DFT results

We ran SevenNet-0 (machine-learned potential) on Ga2Ti4GeC [P-6m2] (superlattice with a 2 + 2 repeat) and found that its bulk modulus B is 128 GPa.
When In2Pd2Co2TiHf [P4/nmm] (superlattice with a 2 + 2 repeat) is calculated with PET-OMat-S (machine-learned potential), the bulk modulus B is 142 GPa.
When Cd2ZnHgS4 [Pm] (1 + 1 superlattice) is calculated with Stillinger-Weber (force field), the bulk modulus B is 66 GPa.
We ran PET-OMat-S (machine-learned potential) on Cr2Fe4CoRu [P-4m2] (1 + 1 superlattice) and found that its bulk modulus B is 89 GPa.
When Ga2AuCuTa8 [P422] (superlattice with a 1 + 1 repeat) is calculated with MACE-MPA-0 (machine-learned potential), the bulk modulus B is 212 GPa.
We ran SevenNet-0 (machine-learned potential) on Ba2SbSnAs [P21/m] and found that its bulk modulus B is 23 GPa.
When W3Nb [Immm] is calculated with PBEsol, the bulk modulus B is 286 GPa.
We ran PET-OMat-S (machine-learned potential) on MgCdY6Al4 [P4/mmm] (1 + 1 superlattice) and found that its bulk modulus B is 57 GPa.
When MnIrPt2 [P4/mmm] is calculated with PET-OMat-S (machine-learned potential) (remark: not the ground state), the bulk modulus B is 202 GPa.
We ran PET-OMAD-S (machine-learned potential) on NiAs-type BaO and found that its bulk modulus B is 71 GPa. When BaO (NaCl type, Fm-3m) is measured, the bulk modulus is 69 GPa.
When ordered Mg0.5Zn0.5O [P4/mmm] (superlattice with a 1 + 1 repeat) is calculated with PBEsol, the bulk modulus B is 173 GPa.
We ran PET-MAD-S 1.6 (machine-learned potential) on TiVB2 [Pmc21] (2 + 2 superlattice) and found that its bulk modulus B is 196 GPa.